We ran HSE06@PBE on the (110) surface plane of chalcopyrite AgInS2 (8.2-Å-thick slab) and found that its valence band maximum below the vacuum level is 6.58 eV.
When the (11-20) surface plane of barium copper phosphide BaCuP (space group P6_3/mmc) (6.1-Å-thick slab) is calculated with DFT-LDA, the valence band maximum below the vacuum level is 3.43 eV.